Simulation summary

1. Y2SiIBr in P3m1: r2SCAN E_form -1.48 eV/atom
2. 2H-lanthanum(II) bromide: r2SCAN+rVV10 E_form -2.06 eV/atom
3. Li2W2P3Cl in P6_3/mmc: r2SCAN E_form -0.88 eV/atom
4. C8N4S8 in P-1: r2SCAN+D4 E_form 0.26 eV/atom